| crystal | system | theory | remark | charge-state transition level (+/-) referenced to the VBM [eV] | rate of change with pressure of ET − EV for the (+1/-1) level [meV/GPa] | pressure dependence of the (+1/-1) level depth below EC, d(EC − ET)/dP [meV/GPa] |
|---|---|---|---|---|---|---|
| zinc-blende ZnSe | vacancy-lithium pair (V_Se–Li_Zn), lowest-energy structure taken separately for each charge | DD-r²SCAN | not checked against measurements | 1.88 | -113 | 183 |